Calculated properties

tetragonal CsBr2F (space group P4/mmm) was studied in r2SCAN+rVV10, where its C11 equals 27.2 GPa, its C12 equals 14.3 GPa, its C13 equals 8.2 GPa, its C33 equals 93.1 GPa, its C44 equals 1.6 GPa and its C66 equals 11.5 GPa. Within r²SCAN, orthorhombic Sc6Ni5Ag intermetallic (space group Cmmm) is found to have an Ag-site V_zz of 0.96 ×10²¹ V/m² and an EFG asymmetry parameter η at the Ag site of 0.10. Measurements on Zn3Fe2(SeO3)6 (monoclinic) find a density of 4.46 g/cm³ (calculated from X-ray cell). Within r2SCAN+U, monoclinic Zn3Fe2(SeO3)6 (space group P2_1/c) is found to have an elastic shear modulus of 27.0 GPa, a Young's modulus of 69.5 GPa, a Poisson's ratio σ of 0.28, a ρ of 4.44 g cm⁻³, a B of 51.8 GPa and a universal elastic anisotropy (A_U) of 0.65. tetragonal La2Pt4Zn3Ga intermetallic (space group P-4m2) was studied in r²SCAN, where its unscreened Drude plasma energy equals 4.22 eV, its minimum Drude plasma frequency over polarization directions equals 3.36 eV, its lowest-energy plasmon equals 12.06 eV, its quasi-static Q_LSPR (−ε_1/ε_2) at 633 nm equals 0.49, its total solar absorptance of an opaque surface equals 37 % and its fraction of daylight transmitted by a 10-nm-thick film equals 36 %.